Formula, Space group, System, Method, Remark, Result
Sr3V2O8, R-3m, +3% biaxial strain in the (10-10) plane, r²SCAN+SOC, -, E_strain 12.40 meV atom⁻¹; direction-averaged in-plane stress σ_ip (positive for tension) 4.336 GPa
AlGaMgS2SeTe, "P1, triclinic", +1.6% biaxial strain in the (001) plane, LDA, -, E_strain 1.555 meV atom⁻¹; direction-averaged in-plane stress σ_ip (positive for tension) 0.634 GPa
scheelite strontium tungstate, -, +1.5% uniaxial strain along [110], MACE-MPA-0 (machine-learned potential), -, E_strain 0.853 meV atom⁻¹; longitudinal stress in uniaxial tension (+) or compression (−) 1.163 GPa
BiO3Sc, "Cc, monoclinic", "+3% biaxial strain in the (100) plane, other dimensions held", PBEsol, doubtful, E_strain 15.82 meV atom⁻¹